First-principles data

bixbyite In2O3 in Ia-3, Te replacing O (Te_O), charge +1, spin 1/2, about C1 symmetry, nucleus: In with 6 O at 2.13 to 2.22 Å, 5.51 Å from the atom with the most spin by r2SCAN on HSE06 geometries (remark: this charge is never the stable one) → quadrupolar coupling constant CQ of ¹¹⁵In -102 MHz, site spin magnetisation (Voronoi-cell integration) 0.003 electrons